YMg2Cu9 (P63/mmc), r2SCAN structure by r2SCAN -> ballistic conductance per unit area across the (0001) plane 0.766 ×10¹⁵ S/m², ballistic conductance per unit area across the (101̄0) plane 0.424 ×10¹⁵ S/m², ballistic conductance per unit area across the (112̄0) plane 0.436 ×10¹⁵ S/m², ballistic conductance per unit area across the (101̄1) plane 0.463 ×10¹⁵ S/m²
amorphous In-Zn mixed oxide with a molar In-to-Zn ratio of 1:1, O atom (bonded to 3 In and 1 Zn; 3.93 Å from the defect) at an O vacancy holding two H (charge +2; as one H on metal and a hydroxyl; the missing O was bonded to 3 In and 1 Zn; nearest metals Zn at 1.8 Å, In at 2.2 Å, In at 2.3 Å, In at 2.8 Å and In at 3.0 Å) by LAK on r²SCAN geometries (remark: such values missed their lab check; a learned potential made the glass) -> ¹⁷O quadrupole coupling C_Q (eQV_zz/h) 2.36 MHz
amorphous 2:1:3 indium-gallium-zinc oxide, In atom (bonded to 6 O at 2.06 to 2.31 Å), defect-free, quenched sample 6 by LAK on r²SCAN geometries (remark: such values missed their lab check, which had only other elements; a learned potential made the glass) -> QCC C_Q for In-115 -163 MHz
reaction of the HF₂⁻ anion with Si(OSiH₃)(OH)₂–OSiH₃ (model compound for SiO₂) that cleaves the Si–O linkage in water, 4 further explicit waters, etchant at 1 mol/L, associative path by r²SCAN-D4/SMD//B3LYP-D4 (remark: this method missed its lab check) -> free energy of the pre-reaction complex with respect to the isolated reactants at 25 °C 1.8 kJ/mol, ΔG at 25 °C from the separated reactants to the first transition state (Si–F bond formation with hydrogen transfer) 31.7 kJ/mol, Gibbs free energy at 25 °C of adduct intermediate Int1 referenced to the infinitely separated reactants 24.4 kJ/mol, Gibbs energy ΔG of transition state 2 (transfer of hydrogen) relative to the infinitely separated reactants at 25 °C 27.6 kJ/mol, second-intermediate free energy referenced to the free reactants (adduct, 25 °C) 27.0 kJ/mol, G(TS3, Si-O breaking) − ΣG(isolated reactants) at 25 °C 31.6 kJ/mol
Si₃N₄/Al₀.₂₅Ga₀.₇₅N system (polar Al₀.₂₅Ga₀.₇₅N orientations), N atom (bonded to 3 Si at 1.66 to 1.76 Å; 5.3 Å from the defect's centre; 5.4 Å into the amorphous Si3N4 from the interface at the metal face (0001) of Al0.25Ga0.75N) at an N vacancy (charge 0; spin moment 1 μB; 3.7 Å into the amorphous Si3N4 from the interface at the N face (000-1) of Al0.25Ga0.75N) in a stack by HSE06 ΔSCF (remark: atoms' shifts narrowly missed their lab check; one small model of the interface; the mean of any spin-split line; the carrier is trapped on other atoms nearby; includes this model's interface dipole) -> ΔBE(N 1s) vs. the interior average of defect-free Al₀.₂₅Ga₀.₇₅N 0.49 eV
zincblende InP (F4̄3m, no. 216), S-vacancy pair (S_P–Vac_P), charge +1, spin 1/2, about C1 symmetry, nucleus: P with 4 In at 2.54 to 2.58 Å, 6.43 Å from the atom with the most spin by r²SCAN on HSE06 geometries (remark: this charge is never the stable one) -> spin-up minus spin-down electron count in the atom's Voronoi cell 0.056 electrons
trigonal Ta₂N (P3̄1m, no. 162), Ca diffusing by the vacancy mechanism, on Ta's site, paired with a vacancy of Ta, rich limits set by the pure elements or spontaneous vacancies, ignoring other compounds by PBEsol on r²SCAN geometries (remark: the same calculation in r2SCAN missed its lab check; diffusion in real samples may be far faster) -> Q with thermal equilibrium vacancies (Ta-rich limit) 6.44 eV, Q with thermal equilibrium vacancies (N-rich limit) 4.86 eV
Ca/Sn co-substituted wurtzite GaN with cation-site fractions of 4.17% Ca and 4.17% Sn, stress-free, one quasi-random Ga44Ca2Sn2N48 cell by HSE06 (remark: not checked against measurements) -> v_L along c at constant D 7.83 km/s
(0001) face of beta-Si₃N₄ carrying 6.0 NH₂ and 6.0 NH groups per square nanometer, etch step (*N)2(*NH)Ge(NH2) + HCl(g) → (*N)2(*NH)GeCl + NH3(g) (HCl replacing NH2; Ge in place of the reacting Si atom), 1.50 nm² cell by r²SCAN+rVV10 (remark: this method missed its lab check on barriers; a higher saddle may lie on the way; a proton is already shared or passed in the adsorbed state; the saddle covers only a later part of the step) -> E(TS) − E(adsorbed reactants) 1.28 eV, largest forward energy span between any two states of the reaction profile, including desorption 1.28 eV
SiH₃Br(ads) → SiH₂Br(ads) + H(ads) on HfSi(210) (Si termination, b < c < a setting) by rev-vdW-DF2 (remark: it probably has a faster way to split) -> breaking Si-H bond distance at the TS 2.02 Å, magnitude of the imaginary vibrational wavenumber at the saddle point, slab kept rigid 397 1/cm, Q_ads^TS (Bader, net) -0.89 e, zero-point energy contribution to the forward activation barrier -0.07 eV
[Zn(NO₃)₃(H₂O)₃]⁻(aq), octahedral, singlet, ligand bound by 3 O; ligand, in any protonation state: nitrate by ωB97M-V/SMD//B3LYP-D4 with no outer waters -> Zn charge in Knizia's intrinsic atomic orbital scheme 1.56 e, average IAO charge per NO₃ ligand -0.86 e, mean IAO partial charge on the H₂O ligands 0.01 e, q_IAO(most positive H) 0.431 e
formation of H₂O and Si(OH)₃(OSiH₂SiH₃) from H₂O₂ and Si(OH)₃(SiH₂SiH₃) in aqueous solution, undissociated molecules at 1 mol/L in pure water, no explicit solvent by r²SCAN-D4/SMD//B3LYP-D4 (remark: checked against only a few measurements) -> change in Gibbs energy on reaction at 25 °C -523.3 kJ/mol
amorphous InGaZnO4, reaction Ga-O + H2O → Ga-OH + H-O of one molecule with one Ga-O bond, at one 1.91 Å bond picked for a low transition state, with the attacked Ga bonded to 5 O, and the leaving O to 2 Ga and 1 In at angles of 104° and 105° to the bond by PBE0-D3(BJ) on r²SCAN+rVV10 geometries (remark: barely checked against measurements; a learned potential made the glass; other bonds change too; probably about 0.2 eV too low, to judge by coupled cluster on molecules; the search is unsure in glasses with a metal; includes the molecule's move from another atom, where it may react more easily; a higher saddle may lie on the way) -> E_a (from the molecule's lowest state next to the bond) 0.90 eV
polar orthorhombic (Pca21) HfO2 with Y on 12.5% of the cation sites and compensating vacancies on 3.12% of the O sites, (001) film at +2% biaxial strain, one quasi-random Hf28Y4O62 cell, uniform polarization reversal with oxygen crossing the cation planes, through Pbcm by r²SCAN+rVV10 -> mean anion displacement relative to the cations 0.768 Å, average effective charge carried by an anion during switching -2.06 e
Ir(110)/P21/c-Hf₀.₅Zr₀.₅O₂(001)/Ir(110) heterostructure in short circuit, 8 cation planes thick, ordered alloy, clamped to the polar phase's lattice, twofold axis a along the polar phase's long axis, fcc Ir strained to fit the film, abrupt single-domain model, at the narrower of its two interfaces by r²SCAN+rVV10 (remark: not checked against measurements) -> interfacial O–Ir contact density (O in the film, Ir in the electrode) 6.3 per nm², closest O(film)···Ir(electrode) contact 1.93 Å, average O–Ir contact length (O in the film, Ir in the electrode) 2.02 Å, interfacial Hf–Ir contact density (Hf in the film, Ir in the electrode) 11.4 per nm², closest Hf(film)···Ir(electrode) contact 2.82 Å, average Hf–Ir contact length (Hf in the film, Ir in the electrode) 3.23 Å
SnS-type PbSnSSe monolayer in which Sn and S sit on the upper side and Pb and Se on the lower side, relaxed from a polar start by r2SCAN (remark: not checked against measurements) -> energy of the valence band top measured from the vacuum level above -5.088 eV, E_CBM − E_vac (top side) -3.385 eV
grain boundary diffusion of Sn along the Σ5 (310)[001] symmetric tilt grain boundary in fcc Rh by r2SCAN (remark: this method missed its lab check; may depend on the cell's width) -> E_m^[13̄0] (Sn interstitial/interstitialcy) 0.93 eV
zincblende AlAs, vacancy-H pair (Vac_Al–Hᵢ), in its lowest form at each charge by r2SCAN (remark: not checked against measurements) -> charge-state -1 relaxation volume, Fermi level pinned to the valence band edge -3.3 Å³, relaxation volume of the defect with charge -1, electron chemical potential at the CBM -0.1 Å³, minimum dE_f/dε over defect orientations for biaxial tensile strain in the (001) plane, q = -1, E_F at the VBM -9 meV/%, (dE_f/dε_∥)_max over orientations, (001) biaxial strain, tension positive, q = -1, E_F = E_VBM 29 meV/%, strain sensitivity of the defect formation energy under [110] uniaxial tensile stress, signed minimum over orientations (q = -1, Fermi level at VBM) -21 meV/%, maximum strain derivative of the defect formation energy over orientations, uniaxial tension along [110], charge state -1, Fermi level at the VBM 28 meV/%
dissociation of adsorbed Ir(cyclo[CH₂CHCHCHCHCH]) into Ir* and cyclo[CH₂CHCHCHCHCH]* on Ir(100) by harmonic transition-state theory on RPBE//rev-vdW-DF2 (remark: an earlier saddle may be higher) -> log₁₀ of the forward rate constant k_f (s⁻¹) at 200 °C -2.8, log₁₀ of the forward rate constant k_f (s⁻¹) at 300 °C -0.3, log₁₀ of the forward rate constant k_f (s⁻¹) at 400 °C 1.5, log10 of the reverse rate constant in s⁻¹ at 300 °C, per site at unit coverages 0.5
cubic CuBe (Pm3̄m, no. 221), in shear on (110) along [1-11], other stresses relaxed by r2SCAN (remark: the structure may change to another form before the highest stress) -> min. Cu-Cu distance at max. stress (neighbors defined at zero strain) 2.45 Å, length of the longest original Cu–Cu bond at the stress maximum 3.19 Å, min. Be-Be distance at max. stress (neighbors defined at zero strain) 2.45 Å, length of the longest original Be–Be bond at the stress maximum 3.19 Å, smallest copper–beryllium separation at maximum stress between atoms that were neighbours at zero strain 2.33 Å, largest separation of initially neighbouring copper and beryllium atoms at the highest stress reached 2.42 Å
SiO₂ layer on the 4H-SiC(11̄00) surface, C atom (bonded to 1 O at 1.43 Å and 2 Si at 1.86 Å; 3.1 Å from the defect's centre; 0.4 Å into the 4H-SiC from the interface) at a Si dangling bond (backed by three C) with added H (charge +1; spin moment 1 μB; 0.5 Å into the amorphous SiO2 from the interface) in a stack by HSE06 (remark: one small model of the interface; the defect has rebonded away from its first site) -> ground-state C partial charge from intrinsic atomic orbitals -0.40 e
monoclinic ZrO₂, Ti incorporated on the Zr sublattice, net spin 0 μB at charge 0 and 1 μB at charge -1 by HISS (remark: such values missed their lab check) -> vertical luminescence energy for conduction-band electron capture, initial defect charge 0 1.05 eV, vertical excitation energy from the defect level to the CBM, initial charge state -1 3.37 eV
rhombohedral YOF (R-3m), interstitial Pd by G₀W₀@r²SCAN + r²SCAN relaxation energies (remark: a lower state may be missing; less sure for a partly filled d or f shell; the host's gap may be too narrow; not converged with the cell's size; not checked against measurements) -> (2+/+) CTL above the VBM 2.36 eV, (+/0) CTL above the VBM 3.82 eV
the reaction H2O* → OH* + H* on Mo(110) precovered with 3.6 PF3 per nm², 1.12 nm² cell by harmonic transition-state theory on optB88-vdW//rev-vdW-DF2 (remark: the same calculation in rev-vdW-DF2 missed its lab check on clean surfaces' barriers) -> log₁₀ of the forward rate constant k_f (s⁻¹) at 200 °C 9.8, log₁₀ of the forward rate constant k_f (s⁻¹) at 300 °C 10.4, log₁₀ of the forward rate constant k_f (s⁻¹) at 400 °C 10.9, log10 of the reverse rate constant in s⁻¹ at 300 °C, per site at unit coverages -1.1